Computed values

tantalum mononitride in P-62m, P trapped at a vacancy of N
functional: RPBE on rescaled r2SCAN geometries
remark: not checked against measurements; the small cell strains the interstitial, raising its energy
log₁₀(N_vac/N_host) for a trapped P fraction of 0.5 at T = 100 °C: -50.1
log₁₀(N_vac/N_host) for a trapped P fraction of 0.5 at T = 400 °C: -27.6
log₁₀(N_vac/N_host) for a trapped P fraction of 0.5 at T = 800 °C: -17.2

TaC in Fm-3m, P trapped at a vacancy of C
functional: r2SCAN+rVV10 on rescaled r2SCAN geometries
remark: not checked against measurements; the small cell strains the interstitial, raising its energy
log₁₀(N_vac/N_host) for a trapped P fraction of 0.5 at T = 100 °C: -74.7
log₁₀(N_vac/N_host) for a trapped P fraction of 0.5 at T = 400 °C: -41.0
log₁₀(N_vac/N_host) for a trapped P fraction of 0.5 at T = 800 °C: -25.3